Calculated properties

When CuPt-ordered AlAs2Ga is calculated with SevenNet-0+D3(BJ) (machine-learned potential), the VRH shear modulus G is 30.38 GPa and the Hill Young's modulus EH is 79.56 GPa.

When Hf3N8Sn3 in R-3m is calculated with MACE-MPA-0 (machine-learned potential), the elastic constant C44 is 59.85 GPa, the Poisson's ratio (Voigt–Reuss–Hill average) is 0.293, the longitudinal sound speed in the polycrystalline material is 5.481 km s⁻¹, the aggregate shear-wave velocity VS is 2.964 km s⁻¹ and the ΘD (elastic) is 413.4 K.

When MoSSe in P-6m2 is calculated with vdW-DF-cx, the calculated minimum direct energy gap is 0.896 eV.

We ran PET-MAD-S 1.6 (machine-learned potential) on CMoNZr in P3m1 (ε_[0001] = +3%, uniaxial) and found that its volume per atom is 12 Å³ per atom.